bare Pt(111), ordered monolayer of the phosphonic acid C18H39O3P (R-PO(OH)2 → RPO3H* + ½ H2, R = octadecyl) | r2SCAN+rVV10 on rev-vdW-DF2 geometries (remark: this kind of calculation missed its lab check; at one density or more, includes a rearrangement of the surface) | packing density with the lowest energy per molecule among 3.75, 4.28 and 5 3.75 molecules/nm²
bare Pd(111), ordered monolayer of the phosphonic acid C18H39O3P (R-PO(OH)2 → RPO3H* + ½ H2, R = octadecyl) | rev-vdW-DF2 (remark: this kind of calculation missed its lab check; r2SCAN+rVV10's magnetism here may be an artefact; at one density or more, without spin, though the layer may be magnetic) | packing density with the lowest energy per molecule among 3.81, 4.36 and 5.09 3.81 molecules/nm²
bare tetragonal SrTiO3(001), TiO2-ended, ordered monolayer of the phosphonic acid C12H27O3P (R-PO(OH)2 → RPO3H* + H*, R = dodecyl, H* on a surface anion) | r2SCAN+rVV10 on rev-vdW-DF2 geometries (remark: this kind of calculation missed its lab check; at one density or more, a proton has passed between the heads, so the equation gives their average form) | packing density with the lowest energy per molecule among 2.2, 3.3 and 4.95 3.30 molecules/nm²
pristine (-111) facet of monoclinic-phase ZrO2, ordered monolayer of the amine C10H6F17N (R-NH2 → RNH2*, R = 1H,1H,2H,2H-perfluorodecyl) | rev-vdW-DF2 (remark: this kind of calculation missed its lab check) | packing density with the lower energy per molecule (2.25 vs. 3.38) 2.25 molecules/nm²